Q: What does HSE06 give for Mg on Si's site next to a vacancy of C in 4H-SiC (space group P63mc) (4H polytype, charge -1, spin 1/2, on the hexagonal site of C and the quasi-cubic site of Si, about Cs symmetry, nucleus: C with 4 Si at 1.87 to 1.90 Å, 4.88 Å from the atom with the most spin, mean of 2 alike)?
A: The A$_{iso}$(¹³C) is 21.3 MHz, the b(¹³C) (where A∥ = a + 2b) is 2.71 MHz, the atomic spin population (Voronoi partitioning) is 0.030 electrons, the l = 0 projected spin population in the atom's PAW sphere is 0.003 electrons and the p-orbital spin population in the atom's PAW sphere is 0.013 electrons.